Q: What does LDA give for a bilayer of MoSSe (Se-Mo-S from the bottom) on MoSSe (S-Mo-Se from the bottom) midway between AbA BcB and AbA CaC stacking (at -2% biaxial strain, sites lettered from the bottom, anions in capitals) (remark: not checked against measurements)?
A: The energy relative to AbA BcB stacking is 15.38 meV per unit cell and the distance from the top atomic plane of the lower layer to the bottom atomic plane of the upper layer is 3.288 Å.